N/W(110) with 10.6 N atoms nm⁻² adsorbed on the originally clean surface, 0.85 nm^2 surface supercell / r²SCAN+rVV10 (remark: a rebuilt layer, which a real surface needn't reach) / pre-modification mean Bader charge of surface W that becomes bonded to 2 added N: -0.07 e / mean Bader charge of surface W bonded to 2 added N, after modification: 0.73 e / average backbond length to W before the modification for surface W bound to 2 of the added N (intact backbonds only): 2.716 angstrom / average length of the unbroken W–W back bonds after surface modification, for surface W atoms with 2 added N attached: 2.800 angstrom
clean ZrN(100) surface after uptake of 14.3 S atoms/nm², 0.84 nm^2 surface supercell / r²SCAN+rVV10 (remark: a rebuilt layer, which a real surface needn't reach; its electronic state is in doubt; the slab may be too thin) / mean Bader charge before the modification, lifted surface N bonded to 1 S of the added atoms: -1.93 e / ⟨q_Bader⟩ after modification, lifted surface N bonded to 1 added S: -1.48 e / N–Zr bond length before modification, averaged over the intact back bonds of raised surface N bonded to 1 added S: 2.293 angstrom / average length of the remaining back bonds to Zr on the modified surface, for lifted surface N binding 1 added S: 2.155 angstrom
F/Au(111) with 6.9 F atoms nm⁻² adsorbed on the originally clean surface, 0.87 nm^2 surface supercell / r²SCAN+rVV10 (remark: a rebuilt layer, which a real surface needn't reach) / pre-modification mean Bader charge of surface Au that becomes bonded to 1 added F: -0.03 e / mean Bader charge of surface Au bonded to 1 added F, after modification: 0.24 e / average backbond length to Au before the modification for surface Au bound to 1 of the added F (intact backbonds only): 2.907 angstrom / average length of the unbroken Au–Au back bonds after surface modification, for surface Au atoms with 1 added F attached: 2.880 angstrom
Si(111) surface, reconstructed (2×2) with adatoms and rest atoms and initially bare, after adsorbing 0.7 HCl per square nanometre, 1.53 nm^2 surface supercell / r²SCAN+rVV10 (remark: a rebuilt layer, which a real surface needn't reach) / pre-modification mean Bader charge of surface Si that becomes bonded to 1 added Cl: -0.13 e / mean Bader charge of surface Si bonded to 1 added Cl, after modification: 0.61 e / average backbond length to Si before the modification for surface Si bound to 1 of the added Cl (intact backbonds only): 2.398 angstrom / average length of the unbroken Si–Si back bonds after surface modification, for surface Si atoms with 1 added Cl attached: 2.372 angstrom
fluorinated rutile GeO2(110) surface (5.6 terminal and 5.6 bridging F per nm²) after adsorption of 3.7 HF per nm², 1.07 nm^2 surface supercell / r²SCAN+rVV10 (remark: a rebuilt layer, which a real surface needn't reach; sensitive to the slab's thickness) / mean Bader charge before the modification, lifted surface O bonded to 1 H of the added atoms: -1.31 e / ⟨q_Bader⟩ after modification, lifted surface O bonded to 1 added H: -1.25 e / O–Ge bond length before modification, averaged over the intact back bonds of raised surface O bonded to 1 added H: 1.837 angstrom / average length of the remaining back bonds to Ge on the modified surface, for lifted surface O binding 1 added H: 1.926 angstrom
F/Ir(100) with 10.2 F atoms nm⁻² adsorbed on the originally clean surface, 1.18 nm^2 surface supercell / r²SCAN+rVV10 / pre-modification mean Bader charge of surface Ir that becomes bonded to 1 added F: -0.06 e / mean Bader charge of surface Ir bonded to 1 added F, after modification: 0.28 e / average backbond length to Ir before the modification for surface Ir bound to 1 of the added F (intact backbonds only): 2.673 angstrom / average length of the unbroken Ir–Ir back bonds after surface modification, for surface Ir atoms with 1 added F attached: 2.669 angstrom
originally adsorbate-free (001) facet of anatase TiO2 after an uptake of 5.5 HCl per nm², 1.28 nm^2 surface supercell / r²SCAN+rVV10 (remark: a rebuilt layer, which a real surface needn't reach; the starting surface has a lower form) / pre-modification mean Bader charge of surface Ti that becomes bonded to 1 added Cl: 2.29 e / mean Bader charge of surface Ti bonded to 1 added Cl, after modification: 2.30 e / mean Ti–O back-bond length before modification, for back bonds that stay intact, surface Ti bonded to 1 of the added Cl: 1.929 angstrom / average backbond length to O after the modification for surface Ti bound to 1 of the added Cl (intact backbonds only): 1.919 angstrom
clean InP(110) surface after uptake of 0.7 O atoms/nm², 1.47 nm^2 surface supercell / r²SCAN+rVV10 (remark: this coverage is unstable against its neighbours, or a lower structure was missed) / pre-modification mean Bader charge of surface P that becomes bonded to 1 added O: -0.82 e / mean Bader charge of surface P bonded to 1 added O, after modification: 0.61 e / mean P–In back-bond length before modification, for back bonds that stay intact, surface P bonded to 1 of the added O: 2.528 angstrom / average backbond length to In after the modification for surface P bound to 1 of the added O (intact backbonds only): 2.572 angstrom
initially bare TiO2-terminated tetragonal SrTiO3(001) surface with 2 F in place of each of 5.0 O per nm², 1.21 nm^2 surface supercell / r²SCAN+rVV10 (remark: a rebuilt layer, which a real surface needn't reach; the slab may be too thin) / pre-modification mean Bader charge of surface Ti that becomes bonded to 3 added F: 2.29 e / mean Bader charge of surface Ti bonded to 3 added F, after modification: 2.36 e / mean Ti–O back-bond length before modification, for back bonds that stay intact, surface Ti bonded to 3 of the added F: 1.916 angstrom / average backbond length to O after the modification for surface Ti bound to 3 of the added F (intact backbonds only): 1.853 angstrom
diamond(111), with one H on each top C atom, after adsorbing 4.6 H per nm², 0.88 nm^2 surface supercell / r²SCAN+rVV10 (remark: a rebuilt layer, which a real surface needn't reach) / pre-modification mean Bader charge of surface C that becomes bonded to 1 added H: 0.01 e / mean Bader charge of surface C bonded to 1 added H, after modification: 0.03 e / average backbond length to C before the modification for surface C bound to 1 of the added H (intact backbonds only): 1.535 angstrom / average length of the unbroken C–C back bonds after surface modification, for surface C atoms with 1 added H attached: 1.517 angstrom
F/Pd(111) with 1.3 F atoms nm⁻² adsorbed on the originally clean surface, 0.79 nm^2 surface supercell / r²SCAN+rVV10 (remark: its electronic state is in doubt; r2SCAN+rVV10's magnetism here may be an artefact) / pre-modification mean Bader charge of surface Pd that becomes bonded to 1 added F: -0.04 e / mean Bader charge of surface Pd bonded to 1 added F, after modification: 0.15 e / average backbond length to Pd before the modification for surface Pd bound to 1 of the added F (intact backbonds only): 2.754 angstrom / average length of the unbroken Pd–Pd back bonds after surface modification, for surface Pd atoms with 1 added F attached: 2.769 angstrom
HBr/hexagonal La2O3(0001) at 11.6 HBr nm⁻², from the clean surface, 1.20 nm^2 surface supercell / r²SCAN+rVV10 (remark: a rebuilt layer, which a real surface needn't reach) / pre-modification mean Bader charge of surface La that becomes bonded to 2 added Br: 2.08 e / mean Bader charge of surface La bonded to 2 added Br, after modification: 2.09 e / mean La–O back-bond length before modification, for back bonds that stay intact, surface La bonded to 2 of the added Br: 2.447 angstrom / average backbond length to O after the modification for surface La bound to 2 of the added Br (intact backbonds only): 2.392 angstrom